crystal, system, theory, remark, core-level W 4f binding-energy shift (relative to the perfect crystal) [eV], initial-state part of the W 4f shift (relative to the perfect crystal) [eV], final-state (screening) part of the W 4f shift (relative to the perfect crystal) [eV]
2H-WSe2, "Cl_Se–H_i complex, 2H polytype, at the measured lattice, charge 0, atom: W with 1 H at 1.62 Å and 5 Se at 2.49 to 2.52 Å, 1.6 Å from the defect", r²SCAN ΔSCF, "such values missed their lab check, which had only other elements", -0.56, -0.64, 0.08